First-principles data

At the r2SCAN+rVV10 level, Cl6 Np1 Rb1 Tl2 (space group R3) shows a density of states effective mass for electrons of 19 m_e, a NC (300 K) of 2e+21 cm^-3, an energy separation to the next conduction band of the same spin of 0.11 eV, an absolute energy difference between the majority- and minority-spin conduction band edges of 0.56 eV, a density of states effective mass of holes of 19 m_e and a valence band effective density of states Nv at 300 K of 2e+21 cm^-3.